Calculated properties

crystal; method; remark; result
Gd2O3(110) on a cubic ZnS(110) substrate; r2SCAN+rVV10 with HSE06 band edges; 4f levels left out; "valence-band offset (Gd2O3 minus ZnS) -1.56 eV; conduction-band offset (Gd2O3 minus ZnS) 0.429 eV"
cubic C(110) on a MgTe2(110) substrate, fit 2; r2SCAN+rVV10 with HSE06 band edges; -; "valence-band offset (C minus MgTe2) -0.894 eV; conduction-band offset (C minus MgTe2) 2.67 eV"
GaP(100) on a LiF(100) substrate; r2SCAN+rVV10 with HSE06 band edges; -; "valence-band offset (GaP minus LiF) 5.37 eV; conduction-band offset (GaP minus LiF) -4.26 eV"
Sm2O2S(0001) on a Ba3P14(010) substrate; r2SCAN+rVV10 with HSE06 band edges; 4f levels left out; "valence-band offset (Sm2O2S minus Ba3P14) -1.01 eV; conduction-band offset (Sm2O2S minus Ba3P14) 0.493 eV"